Calculated properties

Crystal & Space group & System & Method & Remark & Result \\
\hline
hexagonal ZrB₂ & P6/mmm, No. 191 & vacancy-assisted iron migration, on Zr's site, paired with a vacancy of Zr & PBEsol on r²SCAN geometries & the same calculation in r2SCAN missed its lab check; may not be converged with the cell's size & Ea for diffusion at constant cv 4.75 eV \\
monoclinic HfO₂ & - & In_Hf–Hᵢ center, net spin 0 μB at charge 0 and 1 μB at charge -1 & HSE06 & one charge is never the lowest (negative U); such energies were too low in their lab check & E_opt (vertical), electron photoionization to the conduction band from charge -1 1.12 eV \\
clean TiN(100) & - & surface Ti atom (bonded to 5 N, and to I of the adsorbate; 0.1 Å below the adsorbate-free surface's top heavy atom; one of 3 alike) beside reacted SiI4 (split into I3Si (on Ti) and I (on Ti)), coverage 0.86 per nm² & PBEsol ΔSCF on r²SCAN+rVV10 geometries & its lab check passed, but had no case like this; its calibration, in a metal, may not carry over; other products may be lower & Ti 2p3/2 BE (vs. EF, one-point calibration to experiment) 454.92 eV \\
one Pd adatom on the clean monoclinic ZrO₂(1̄11) surface & - & - & transition-state theory on rev-vdW-DF2 with r²SCAN+rVV10's prefactor & the same calculation in r2SCAN+rVV10 missed its lab check on barriers & adatom hop rate per path along the second-easiest diffusion direction at 25 °C 1600 s⁻¹; adatom hop rate per path along the second-easiest diffusion direction at 100 °C 130000 s⁻¹; adatom hop rate per path along the second-easiest diffusion direction at 250 °C 1.8e+07 s⁻¹; adatom hop rate per path along the second-easiest diffusion direction at 400 °C 2.8e+08 s⁻¹ \\
a regular Si-N bond near the interface of Si3N4 on the polar faces of Al0.25Ga0.75N & - & 1.1 Å into the amorphous Si3N4 from interface 2, the N face, (000-1), of Al0.25Ga0.75N against Si3N4, total charge 0, reaction: Si-N + HF → Si-F + H-N & HSE06 & one path at one site in one model; the bonds that change differ from those named; may include a change elsewhere in the stack; not checked against measurements & initial-state energy on the reaction path, measured from the bare neutral site and isolated HF -0.28 eV; saddle-point energy relative to the neutral site and HF at infinite separation 2.80 eV; formation energy of the final state from the neutral site and gas-phase HF -0.70 eV \\
cubic InP & F4̄3m, No. 216 & PKA on the P sublattice, bonded to 4 In, 144-atom cell at 0 K, kicked about 3° off [110], 33° from pointing at a bonded neighbour, on a line that passes 0.2 Å from the P atom 4.2 Å ahead & r²SCAN molecular dynamics & may be off, as a trajectory didn't conserve energy well & peak displacement of the struck atom (15.7 eV recoil) 5.28 Å \\
hydrogenated amorphous carbon with 36 atomic percent hydrogen (simulated as C₉₆H₅₄) & - & reaction C=C + HBr → C(Br)-CH of one molecule with one C=C bond, at one 1.37 Å bond picked for a low product, with the attacked C bonded to 1 H and 2 C, and the double bond's other C to 3 C at angles of 108° and 127° to the bond & transition-state theory on r²SCAN+rVV10 & not checked against measurements; the glass is a bond-switching model; other bonds change too; the highest of 2 saddles; the molecule is no longer intact at the start; no tunnelling or back reaction & log10 of the frequency factor in s⁻¹ at 25 °C, zero-point term included 13.1; log10 of the frequency factor in s⁻¹ at 400 °C, zero-point term included 12.7; log10 of the frequency factor in s⁻¹ at 900 °C, zero-point term included 12.6 \\
t-ZrO₂ (101) slab in vacuum (P42/nmc, 6 cation layers) & - & indexed on a 3.6 × 3.6 × 5.2 Å cell, with 2 H2O taken up on each face, doped with 2 Al for Zr and 1 O vacancy per 45 Å² cell, dopants in the second cation layer & r²SCAN+rVV10 & this method missed its lab check; includes a lasting rearrangement of the host; the doped film is only metastable with the dopants in the middle & segregation energy E_seg relative to the slab centre (negative = favourable) -0.404 eV per Al \\